First-principles data

Calculations on a Hf vacancy defect in ferroelectric orthorhombic hafnium oxide (charge -1, spin 1/2, about C1 symmetry, nucleus: Hf with 7 O at 2.05 to 2.31 Å, 4.16 Å from the atom with the most spin) with HSE (remark: the state is in doubt; the electron may be partly the host's own; the isotropic part lacks core polarization) yield a principal ¹⁷⁷Hf hyperfine value (smallest in size) of 0.69 MHz, a principal ¹⁷⁷Hf hyperfine value (middle in size) of 0.74 MHz and a principal ¹⁷⁷Hf hyperfine value (largest in size) of 1.22 MHz.
Calculations on an oxygen divacancy in HZO (HfZrO4) in Pc, #7 (polar orthorhombic phase, Hf and Zr in alternate (001) planes, charge +1, spin 1/2, on the O site with 1 Hf and 2 Zr at a mean 2.11 Å and the O site with 2 Hf and 2 Zr at a mean 2.19 Å, about C1 symmetry, nucleus: Hf with 7 O at 2.04 to 2.26 Å, 6.5 Å from the atom with the most spin) with HSE (remark: the isotropic part lacks core polarization) yield a principal ¹⁷⁷Hf hyperfine value (smallest in size) of 10.3 MHz, a principal ¹⁷⁷Hf hyperfine value (middle in size) of 10.7 MHz and a principal ¹⁷⁷Hf hyperfine value (largest in size) of 11.5 MHz.